First-principles data

Task: estimate the DFT (r2SCAN) result for Tl2PbCl6 [P-3m1, No. 164].
Answer: mean electron effective mass 0.65 electron masses

Q: What does DFT (r2SCAN) give for Cu3AsTe4 [I-42m] (remark: metallic, and in good metals electrons carry most of the heat; the lattice part leaves out scattering by electrons, so may be too high)?
A: The lowest optical phonon at the zone centre (negative if imaginary) is 56.99 cm⁻¹, the mean lattice thermal conductivity at 300 K is 6.330 W/(m K), the lattice thermal conductivity across the c axis at 300 K is 6.696 W/(m K), the lattice thermal conductivity along the c axis at 300 K is 5.597 W/(m K) and the mean lattice thermal conductivity at 300 K with a single isotope of each element is 6.433 W/(m K).
In the lab, Cu3AsTe4 (phase not stated) shows a thermal conductivity of 5.9 W/(m K) (300 K).